| Compound | System | Theory | Remark | Result |
|---|---|---|---|---|
| non-crystalline Hf$_{2}$Si$_{2}$O$_{5}$N$_{2}$ | reaction Si-O + NH3 → Si-NH2 + H-O of one molecule with one Si-O bond, representative site, bond length 1.65 Å, first shell of attacked Si: 2 O + 2 N, first shell of leaving O: 1 Si + 2 Hf at 85° and 133° to the bond | r2SCAN on r2SCAN+rVV10 geometries | the same calculation in r2SCAN+rVV10 missed its lab check on reaction energies; a learned potential made the glass; other bonds change too; the search is unsure in glasses with a metal; includes a lasting rearrangement of the glass | net reaction energy E$_{rxn}$ (reference: molecule in vacuum and empty glass matrix, negative values favorable) 1.60 eV |
| dissociation of adsorbed Al(C$_{2}$H$_{5}$)$_{3}$I into adsorbed Al(C$_{2}$H$_{5}$)$_{2}$I and C$_{2}$H$_{5}$ on Al/Cu-terminated η2-CuAl(001) (axis setting b < c < a) | - | rev-vdW-DF2 | this method puts whole depositions too far uphill | reaction energy at infinite separation of the adsorbed species -0.79 eV |
| Si(100)-(2×1), with one Br on each dimer atom | etch step (*Si)2SiBr2 + H(g) → (*Si)SiHBr2 + *Si• (H• breaking the Si-Si back bond; once the site has reacted with 1 Br2), 1.18 nm² cell | RPBE//r2SCAN+rVV10 | not checked against measurements; includes the strain of a crowded layer; one ligand starts as a bridge to another atom; other bonds change too | reaction energy from the separated reactants to the product, at the best site found -2.11 eV |
| reaction MoCp2* + H* → Mo(Cp)* + CpH* on Si-terminated hexagonal MoSi2(10-11) | - | r2SCAN+rVV10//rev-vdW-DF2 | this method puts whole depositions too far uphill; the surface itself rearranges | reaction energy at infinite separation of the adsorbed species -0.12 eV |
| reaction Hf(N(CH3)2)3(NH3)(Cp)* → Hf(N(CH3)2)2(NH3)(Cp)* + N(CH3)2* on Hf/N-terminated HfN(100) | - | rev-vdW-DF2 | this method puts whole depositions too far uphill | reaction energy at infinite separation of the adsorbed species -0.61 eV |
| elementary step Al(C$_{2}$H$_{5}$)I$_{2}$* → Al(C$_{2}$H$_{5}$)I* + I* on D0₂₃-type ZrAl$_{3}$(110) with Al termination | - | r2SCAN+rVV10//rev-vdW-DF2 | this method puts whole depositions too far uphill | reaction energy at infinite separation of the adsorbed species -0.26 eV |
| the reaction CH3NCH2* → CH3N* + CH2* on Al/Cu-terminated θ-CuAl2(101) | - | rev-vdW-DF2 | not checked against measurements | reaction energy at infinite separation of the adsorbed species -0.20 eV |
| elementary step Co(Me-amd)(ads) → Co(ads) + Me-amd(ads) on Co(0001) | Me-amd: N,N'-dimethylacetamidinate | r2SCAN+rVV10//rev-vdW-DF2 | this method puts whole depositions too far uphill | reaction energy at infinite separation of the adsorbed species -0.04 eV |
| bare Ir(111) facet | reaction MoCl4* → MoCl3* + Cl* (further dissociation; following MoCl5 → MoCl4* + Cl*; the grafted Mo is bonded to four Ir of the surface), 1.02 nm² simulation cell | rev-vdW-DF2//r2SCAN+rVV10 | not checked against measurements | reaction energy ΔE 0.02 eV |
| reaction RuCl* + H* → Ru* + HCl* on Al/Ru-terminated RuAl(110) | - | rev-vdW-DF2 | this method puts whole depositions too far uphill | reaction energy at infinite separation of the adsorbed species 1.92 eV |
| elementary step BH$_{3}$* + Cl* ⟶ BH$_{2}$* + HCl* on Cl-precovered Mo(321) at 7.2 Cl per nm² | periodic surface cell of 1.11 square nanometres | RPBE//rev-vdW-DF2 | not checked against measurements; the layer rearranges into a higher form than its reference, and a lower one may exist | reaction energy at infinite separation of the adsorbed species 1.14 eV |
| hydroxylated Al$_{2}$O$_{3}$(0001) of the α phase, with 15.3 bridging OH groups per nm² | reaction O-H* + O-Al(iBu)2* → (O)2Al(iBu)* + isobutane (later ligand exchange; following O-H* + Al(iBu)3 → O-Al(iBu)2* + isobutane; the grafted Al is bonded to one O and one OH of the surface), computational cell spanning 1.37 nm^2 | RPBE//r2SCAN+rVV10 | not checked against measurements | reaction energy ΔE with the products at infinite separation -0.78 eV; ΔE$_{r}$ (to separated products, best site found) -2.33 eV; reaction energy with the products still adsorbed -0.61 eV; energy cost of releasing the product molecule from the surface into the gas phase -0.18 eV |
| non-crystalline InGaZnO$_{4}$ | reaction Zn-O + CH3OH → Zn-OCH3 + H-O of one molecule with one Zn-O bond, on average for 3 bonds taken as representative | rev-vdW-DF2 on r2SCAN+rVV10 geometries | the same calculation in r2SCAN+rVV10 missed its lab check on reaction energies; a learned potential made the glass; the search is unsure in glasses with a metal; many such bonds gave no path; at some sites the attacked bond doesn't fully break; at some sites it includes a lasting rearrangement of the glass | net reaction energy E$_{rxn}$ (reference: molecule in vacuum and empty glass matrix, negative values favorable) 2.64 eV |
| H-terminated InN(0001) apart from the reaction site | reaction OH* + H* → H2O(g) (recombinative desorption) at two neighbouring top atoms (In-OH and In-H), H coverage of 3/4 monolayer, surface supercell of 1.30 nm² | RPBE//r2SCAN+rVV10 | not checked against measurements; the surface rearranged as it relaxed | reaction energy with products at infinite separation 0.67 eV |
| N(CH$_{3}$)$_{2}$_ads → CH$_{3}$NCH$_{2}$_ads + H_ads on aluminum-terminated Ni$_{2}$Al$_{3}$(10-11) | - | rev-vdW-DF2 | not checked against measurements | reaction energy at infinite separation of the adsorbed species -0.18 eV |
| clean monoclinic ZrO$_{2}$(001) surface | etch step ClF3(g) → ClF (near the surface, with no covalent bond to it) + 2 F (each on 2 Zr), with the surface's O-Zr and O-O formed (ClF3 breaking its Cl-F bond), in-plane supercell area: 1.07 nm2 | ωB97M-V//r2SCAN+rVV10 | not checked against measurements; other bonds change too; the surface is metastable, as it has a lower form | ΔE$_{rxn}$ (separated reactants → product) -4.79 eV |
| SiCl$_{3}$CH$_{3}$* dissociation to CH$_{3}$* + SiCl$_{3}$* on Mo$_{5}$Si$_{3}$(110)-Si | - | RPBE//rev-vdW-DF2 | not checked against measurements | reaction energy at infinite separation of the adsorbed species 0.07 eV |
| decomposition of surface-bound SiH(CH$_{3}$)$_{3}$ to surface-bound Si(CH$_{3}$)$_{3}$ and hydrogen adatom on Pt(111) | - | rev-vdW-DF2 | not checked against measurements | reaction energy at infinite separation of the adsorbed species -1.55 eV |
| CHCHCHCHCH* dissociation to CHCHCH* + C$_{2}$H$_{2}$* on NiAl(100)-Al | - | RPBE//rev-vdW-DF2 | not checked against measurements | reaction energy at infinite separation of the adsorbed species -0.80 eV |
| reaction Ti(N(CH3)2)3(Cp)* + H* → Ti(N(CH3)2)2(Cp)* + HN(CH3)2* on Si/Ti-terminated C54-TiSi2(131) (axes a < b < c) | - | rev-vdW-DF2 | this method puts whole depositions too far uphill; an adsorbate's ring lies on the surface, and has nearly left its metal | reaction energy at infinite separation of the adsorbed species -2.41 eV |
| Al(CH$_{3}$)$_{2}$F(ads) → Al(CH$_{3}$)F(ads) + CH$_{3}$(ads) on Rh(211) | - | r2SCAN+rVV10//rev-vdW-DF2 | this method puts whole depositions too far uphill; the slab's lower magnetic state isn't used | reaction energy at infinite separation of the adsorbed species -0.34 eV |
| non-crystalline SiC hydrogenated to 42 at.% H (cell formula Si$_{40}$C$_{44}$H$_{60}$) | reaction Si-H + CH3OH → Si-OCH3 + H2 of one molecule with one Si-H bond, one typical 1.49 Å Si–H bond, bonded neighbours: 1 H and 3 C for the target Si, 1 Si for the outgoing H | r2SCAN+rVV10 | this method missed its lab check on reaction energies; the glass is a bond-switching model | ΔE$_{r}$ (free gas + empty glass → reacted glass + free gaseous byproduct, < 0 if favorable) -0.47 eV |
| cyclo[C(CH$_{3}$)(SiH$_{2}$)CHCHCHCH]* → (MeCp)* + SiH$_{2}$* on the Si-terminated ZrSi$_{2}$(021) surface (axes c < a < b) | - | rev-vdW-DF2 | not checked against measurements | reaction energy at infinite separation of the adsorbed species -0.42 eV |
| amorphous HfO2 with 6.7 OH per nm² | reaction O-H* + TaCl5 → O-TaCl4* + HCl (first ligand exchange), 1.19 nm² cell | r2SCAN+rVV10 | not checked against measurements; one patch of a glass that a learned potential made | reaction energy with both reactants and products at infinite separation -2.08 eV; overall reaction energy at the best site found, separated reactants to separated products -2.20 eV; energy of the adsorbed products relative to the separated reactants, before desorption -2.69 eV; E$_{des}$ (product) 0.61 eV |